Simulation summary

* SrCaO2 [I41/amd], Co on Ca's site: r²SCAN with HSE06 band edges acceptor level (0/-1) above Ev 3.51 eV, acceptor level (0/-1) below Ec 1.50 eV, double acceptor level (-1/-2) above Ev 4.96 eV, double acceptor level (-1/-2) below Ec 0.05 eV
* Cu2HgSiTe2S2 [C2], interstitial H: r²SCAN with HSE06 band edges transition level (+1/-1) above Ev 0.85 eV, transition level (+1/-1) below Ec 0.16 eV
* zircon-type YAsO4 [I41/amd], Cl on O's site: r²SCAN with HSE06 band edges (remark: further charges may be stable) transition level (+1/-1) above Ev 3.58 eV, transition level (+1/-1) below Ec 2.53 eV
* full-Heusler Fe₂TiSi, Sb substituting for Si (Sb_{Si}): r²SCAN with HSE06 band edges donor level (+1/0) above Ev 1.92 eV, donor level (+1/0) below Ec 0.01 eV
* Zn₂OS [I4̄2d], Li substituting for Zn (Li_{Zn}): HSE06 (remark: further charges may be stable) acceptor level (0/-1) above Ev 0.43 eV, acceptor level (0/-1) below Ec 2.12 eV
* Mg3HgTe4 [P-43m], interstitial Te: r²SCAN+rVV10 with HSE06 band edges double donor level (+2/+1) above Ev 0.12 eV, double donor level (+2/+1) below Ec 1.87 eV, donor level (+1/0) above Ev 0.64 eV, donor level (+1/0) below Ec 1.35 eV
* stannite Cu2CdGeSe4 [I-42m], F on Se's site: r²SCAN with HSE06 band edges (remark: further charges may be stable) transition level (+1/-1) above Ev 0.78 eV, transition level (+1/-1) below Ec 0.07 eV
* InGaZnO₄ [P2/m], vacancy–Ga defect pair (Vac_{In}–Ga_{Zn}), ordered alloy: HSE06 (remark: Ga_Zn–v_In(+2) can rearrange into a lower defect; the host may rearrange around Ga_Zn–v_In(+2); a lower state of Ga_Zn–v_In(+2) may be missing; the host may rearrange around Ga_Zn–v_In(+1); Ga_Zn–v_In can rearrange into a lower defect) double donor level (+2/+1) above Ev 0.57 eV, double donor level (+2/+1) below Ec 2.42 eV
* m-HfO₂, S–Lu defect pair (S_{O}–Lu_{Hf}): HSE06 (remark: a level of Lu_Hf–S_O may be missing) transition level (+3/+1) above Ev 1.70 eV, transition level (+3/+1) below Ec 3.98 eV, transition level (+1/-1) above Ev 2.31 eV, transition level (+1/-1) below Ec 3.38 eV
* ordered Ga₀.₂₅Al₀.₇₅Sb [P4̄3m], C substituting for Sb (C_{Sb}): r²SCAN+rVV10 with HSE06 band edges acceptor level (0/-1) above Ev 0.04 eV, acceptor level (0/-1) below Ec 1.08 eV
* ScInS₃ [Cmc2₁], Mg substituting for Sc (Mg_{Sc}): r²SCAN+rVV10 with HSE06 band edges donor level (+1/0) above Ev 0.06 eV, donor level (+1/0) below Ec 2.61 eV, acceptor level (0/-1) above Ev 0.24 eV, acceptor level (0/-1) below Ec 2.43 eV
* ordered BeTe₀.₆Se₀.₄ [I4̄m2], vacant Se site (Vac_{Se}): DD-RSH-CAM double donor level (+2/+1) above Ev 1.57 eV, double donor level (+2/+1) below Ec 1.38 eV, donor level (+1/0) above Ev 1.74 eV, donor level (+1/0) below Ec 1.22 eV